Computed values

Within r2SCAN+rVV10, AlCl3 adsorbed on freestanding monolayer h-BN (adsorbed as the whole molecule, 0.74 per square nanometre) is found to have a minimum Al-N distance between adsorbate Al and surface N of 2.15 Å and a largest Al-Cl bond length change, adsorbed minus free molecule of 0.044 Å. Within rev-vdW-DF2, AlMe2Cl adsorbed on θ-TaN(0001), with a full layer of NH in the places of the next N (adsorbed as the whole molecule, 1.12 per square nanometre) (remark: an idealized termination) is found to have a minimum Al-N distance between adsorbate Al and surface N of 2.01 Å.